{"formula": "orthorhombic AlFe3Rh4", "sg": "Pmmm, No. 47", "xc": "r2SCAN", "states at the Fermi level [per eV per atom]": 0.61}